Computed values

Q: What does r2SCAN give for Ba3CaGe2O9 [P-3m1, no. 164] (on the lattice of Ba3CaSn2O9)?
A: The average distance from each atom to its closest neighbor is 2.153 Å and the ⟨d⟩ from the Ge site to its 6 NNs is 1.999 Å.

Q: What does PBEsol give for Mn2IrCo2PdGa2 [P-4m2, no. 115] (-1.2% biaxial strain in the (001) plane)?
A: The net magnetization is 1.13 μB per atom.